DFT results

BEEF-vdW gives trigonal CuGe4 in P3_121, #152 a formation energy of 0.23 eV per atom.

r2SCAN predicts that orthorhombic FeInSi2 in Cmcm, #63 has a formation energy of 0.09 eV per atom.

SG4 predicts that cubic Ag3AsSe4 in P-43m, #215 has a formation energy of 0.03 eV per atom.

r2SCAN+rVV10 gives Mg3Pt2In2 in R-3m a formation energy of -0.62 eV per atom.

PBEsol gives orthorhombic La2Rh2PdSi3 in Amm2, #38 a formation energy of -1.06 eV per atom.

PBEsol gives monoclinic Na2LaYSe4 in P2/m, #10 a formation energy of -1.71 eV per atom.

SevenNet-0 (machine-learned potential) gives trigonal CaGe2S3 in P-3m1, #164 a formation energy of -0.77 eV per atom.

PBEsol predicts that trigonal SnCdS2 in P-3m1, #164 has a formation energy of -0.43 eV per atom.

LDA predicts that cubic CO2 in Pa-3, #205 (remark: doubtful: it includes the strain energy of another functional's geometry) has a formation energy of -1.41 eV per atom.

vdW-DF-cx predicts that trigonal Ni2MoS2Se4 in P3m1, #156 (remark: doubtful: it includes the strain energy of another functional's geometry) has a formation energy of -0.39 eV per atom.

SevenNet-0 (machine-learned potential) gives Mn2Fe3Sn3 in Pmmm a formation energy of 0.14 eV per atom.

r2SCAN predicts that Sc2Mn3Fe in P63/mmc (remark: doubtful) has a formation energy of 0.08 eV per atom.

r2SCAN predicts that tetragonal YScGa6 in P4/mmm, #123 has a formation energy of -0.53 eV per atom.

r2SCAN predicts that tetragonal Cu9Hg2Ge in P4/mmm, #123 has a formation energy of 0.10 eV per atom.

r2SCAN+SOC gives hexagonal LaAuSb in P6_3/mmc, #194 (remark: doubtful: it includes the strain energy of another functional's geometry) a formation energy of -1.13 eV per atom.

LDA gives tetragonal Zr2Ag in I4/mmm, #139 (remark: doubtful: it includes the strain energy of another functional's geometry) a formation energy of -0.10 eV per atom.

HSE06 gives rhombohedral ZnSnSe3 in R-3, #148 (remark: doubtful: it relaxed to a cell whose proportions differ from the given one's by over 8%) a formation energy of -0.48 eV per atom.

vdW-DF-cx gives SnGeO2 in P4/nmm (remark: doubtful: it includes the strain energy of another functional's geometry) a formation energy of -1.27 eV per atom.

HSE06+D3(BJ) predicts that trigonal VW3S3Se5 in P3m1, #156 (remark: doubtful: it includes the strain energy of another functional's geometry) has a formation energy of -0.80 eV per atom.

AM05 gives tetragonal CuNi2In in I-4m2, #119 (remark: doubtful: it includes the strain energy of another functional's geometry) a formation energy of 0.00 eV per atom.

LDA predicts that In5Ga3N4As4 in R3m (remark: doubtful: it includes the strain energy of another functional's geometry) has a formation energy of -0.14 eV per atom.

r2SCAN+rVV10 gives trigonal NbSnS2Se2 in P-3m1, #164 a formation energy of -0.76 eV per atom.

rev-vdW-DF2 gives trigonal Ga4AlBAs6 in P3m1, #156 (remark: doubtful: it includes the strain energy of another functional's geometry) a formation energy of -0.19 eV per atom.

PBEsol gives orthorhombic MoMn2AlB4 in Pmmm, #47 a formation energy of -0.46 eV per atom.

mBEEF predicts that trigonal TaSiGe in P3_112, #151 has a formation energy of -0.28 eV per atom.

rSCAN gives rhombohedral Na2InBiBr6 in R3, #146 (remark: doubtful: it includes the strain energy of another functional's geometry) a formation energy of -1.30 eV per atom.

r2SCAN gives Sc4AgZn2Al in C2/m (C2/m order) a formation energy of -0.40 eV per atom.

HSE06 gives monoclinic Sc4SiGeTe2 in P2/m, #10 (remark: doubtful: it includes the strain energy of another functional's geometry) a formation energy of -1.14 eV per atom.

PET-OMAD-S (machine-learned potential) predicts that tetragonal LuYMg6 in P4/mmm, #123 has a formation energy of -0.02 eV per atom.

PBEsol predicts that Na2H4InO4Cl in P4/nmm has a formation energy of -1.39 eV per atom.

PET-OMat-S (machine-learned potential) gives hexagonal MoPd3 in P6_3/mmc, #194 a formation energy of -0.02 eV per atom.

HSE06 gives Ag2HgSiSeTe3 in Cm a formation energy of -0.24 eV per atom.